Computed values

near-interface hydrogen interstitial in a-HfO₂/ML-WSe₂, 0.4 Å into the monolayer WSe2 from interface 2, bonded to 1 O at charge +1, bonded to 1 Hf at charge -1, Fermi level at the VBM of monolayer WSe2, against H2 molecules by r²SCAN+rVV10 (remark: one site in one model; not checked against measurements) => E^f (q = 0) 1.88 eV, E^f (q = -1) 2.38 eV
O₂ molecule at an interstitial site in amorphous InGaZnO with an In:Ga:Zn ratio of 5:1:3, at a site beside a void where it rests at charge 0 as a triplet O2 molecule, with O bonded to Zn at 2.18 Å, Zn at 2.28 Å, and O bonded to In at 2.60 Å, Fermi level at the conduction band minimum, against O2 gas by HSE06 (relaxed in HSE06) (remark: a learned potential made the glass; not checked against measurements, and a related check on crystals missed; without dispersion; one site in one model) => defect formation energy E^f[X^q] for q = -1 0.44 eV, defect formation energy E^f[X^q] for q = -2 0.13 eV
Al(iPr-amd) adsorbed on Al-terminated Ni2Al3(10-11), iPr-amd: N,N'-diisopropylacetamidinate by rev-vdW-DF2 (remark: this method missed its lab check) => formation energy relative to Al(s), CH₄(g), NH₃(g) and H₂(g) 4.77 eV
NiSi₂ (space group No. 225), neutral Ni vacancy (V_Ni) by DFT (r2SCAN) (remark: not checked against measurements) => E_form vs. elemental bulk Ni 2.50 eV